Computed values

ZrMoPBr (Pmm2, no. 25); PBE; lattice constant a: 3.372 Å; lattice constant b: 3.547 Å; lattice constant c: 7.224 Å; density: 5.729 g/cm³; mean distance to the nearest neighbour: 2.613 Å
CsCNS (Pnma), +3.6% shear strain between [010] and [001]; PBEsol; calculated smallest direct gap: 4.151 eV
Pb$_{3}$S$_{2}$Te (Cmmm, no. 65); LDA; density: 8.131 g/cm³; mean distance to the nearest neighbour: 2.963 Å; lattice constant a: 6.054 Å; lattice constant b: 18.10 Å; lattice constant c: 6.063 Å
Ba$_{2}$HfZrO$_{6}$ (P4/mmm, no. 123), at the lattice parameters of Pb$_{2}$HfZrO$_{6}$; PBE; calculated band gap: 3.33 eV
AuSn2 (Fm-3m); PW91 (remark: doubtful); mean Fermi velocity: 9.243 10⁵ m/s
PbSnGeTe4, sheet; PW91 (remark: doubtful); work function: 5.16 eV
Pb2HfTiO6 (Fm-3m), +2% biaxial strain in the (001) plane; PBEsol; calculated band gap: 2.21 eV
PdAu$_{2}$Sn (F-43m, no. 216); MACE-MPA-0 (machine-learned potential); lowest optical phonon at the zone centre (negative if imaginary): 79.77 cm⁻¹
Sn$_{2}$GeSiO$_{8}$ (Pmmm, no. 47), +4.5% [010]/[100] shear strain; PBEsol; mean distance to the nearest neighbour: 1.901 Å; shortest distance from O to its first shell of neighbours: 1.811 Å; longest distance from O to its first shell of neighbours: 2.064 Å
TaNiSi (F-43m, no. 216); PBEsol; formation energy: -0.38 eV/atom
SrAl$_{2}$PbO$_{6}$ (P4/mmm, no. 123), at a pressure of 3 GPa; r²SCAN; change in volume: -1.780 %
InGaZnO$_{4}$ (R3m, no. 160); PBE+D3(BJ) (remark: doubtful); hole mass (harmonic mean over directions): 0.974 m_e
BeZnSeTe (P3m1); PET-OMat-S (machine-learned potential); elastic constant C44: 25.74 GPa
InI, 2D slab; PBE; calculated smallest direct gap: 2.135 eV
InAl2BP4 (P3m1), +1.5% uniaxial strain along [0001]; LDA; calculated smallest direct gap: 0.147 eV
Ti$_{2}$PtNiSi$_{2}$ (Pmn2$_{1}$, no. 31), under biaxial strain of -0.75% in the (010) plane; BLYP; volume: 14.7 Å³/atom